## an O vacancy in a stack of monoclinic HfO2(010) between TiN(001) electrodes, 7.2 Å from the electrode's outer plane at interface 2, in the monoclinic HfO2, at a site bonded to 3 Hf, 9.4×10¹³ per cm²
LAK results
remark: one site in one model
charge state at the electrode's Fermi level: 0.00 e
number of Bader electrons that the electrode gains from the defect: 0.00